compound & space group & system & functional & result \\
\hline
Nb2Mo4Co7 & R3m & - & DFT (PBE) & computed electronic band gap 0.00 eV \\
D022 NbAl3 & I4/mmm & - & DFT (PBE) & bulk resistivity × MFP, c direction 59.30 10⁻¹⁶ Ω m² \\
ordered ZnS$_{0.5}$Se$_{0.5}$ & R3m, #160 & -1.2% uniaxial strain parallel to [0001] & DFT (PBE) & E$_{strained}$ − E$_{unstrained}$ 1.059 meV/atom; tension-positive uniaxial stress -1.083 GPa \\
CoIn$_{2}$TiO$_{6}$ & P$\bar{6}$m2, #187 & - & PET-OMat-S (machine-learned potential) & elastic constant C$_{44}$ 61.46 GPa \\
YScO3 & P3m1 & - & DFT-LDA & harmonic mean of the directional hole effective masses 0.888 m₀ \\
Ga$_{7}$N$_{6}$As & R3m, #160 & - & DFT (PBE) & cell volume per atom 13.1 A^3/atom \\
ZnSiS$_{3}$ & R3c, #161 & - & PET-OMat-S (machine-learned potential) & formation energy from the elements -0.38 eV per atom \\
cubic antiperovskite Na$_{3}$OI & - & -1.2% equibiaxial strain in (001) & DFT (PBE) & cell volume per atom 20.9 A^3/atom \\